DFT results

We ran r2SCAN+rVV10, from the Fermi surface on tricopper phosphide (#194) and found that its average plasma frequency ωp is 2.67 eV.